DFT results

| formula | space group | experiment | theory | ΔEf [eV/atom] |
|---|---|---|---|---|
| orthorhombic Al3GaO6 | Pna2_1 | - | r2SCAN | -2.99 |
| tetragonal PdPtZn2 | P4/mmm | - | PBEsol | -0.58 |
| PtIn | P6/mmm | - | r2SCAN | -0.61 |
| monoclinic Ag3KS2 | C2/m | - | r2SCAN | -0.49 |
| HfWAs4 | Cm | - | r2SCAN+rVV10 | -0.49 |
| CaPb2O5 | C2/c | - | r2SCAN+rVV10 | -1.52 |
| tetragonal LuO8V2Y | I-4m2 | - | r2SCAN | -3.27 |
| ZrTaC2 | R-3m | - | r2SCAN | -0.89 |
| cubic Al2C3Ga2 | F-43m | - | r2SCAN | 0.16 |
| orthorhombic potassium cuprate(III) (KCuO2) | Cmcm | - | r2SCAN+rVV10 | -1.18 |
| tetragonal AsMo2VW6 | P4/nmm | - | r2SCAN | -0.09 |
| orthorhombic Cu3LiSe4Sr2 | Pmn2_1 | - | r2SCAN+rVV10 | -1.21 |
| tetragonal CuPdZn2 | P4/mmm | - | r2SCAN | -0.34 |
| rhombohedral Al2CaCu | R-3m | - | r2SCAN | -0.34 |
| K2PtCl6-type rubidium hexachlorotellurate | - | formation enthalpy -1237 kJ/mol (single crystal, 298 K) | r2SCAN | -1.49 |
| tetragonal Be3Ni2Pt3 | P4/mmm | - | PBE | -0.45 |
| monoclinic Al3Na3O16P4 | P2_1/c | - | r2SCAN | -2.73 |
| monoclinic Ba2InPd2 | C2/c | - | r2SCAN | -0.66 |
| NaLi3SiO4 | I41/a | - | r2SCAN | -2.51 |
| orthorhombic CuNiSb2 | Pnnm | - | r2SCAN | -0.10 |
| InF3 | R-3c | formation enthalpy -1189.9 kJ/mol (298 K) | r2SCAN+rVV10 | -2.83 |
| orthorhombic MgMoO4·H2O | Fddd | - | r2SCAN | -1.95 |
| monoclinic Ni3Te2 | P2_1/m | - | r2SCAN | -0.15 |
| tetragonal lithium orthotantalate (Li3TaO4) | I4/mmm | - | r2SCAN+rVV10 | -2.69 |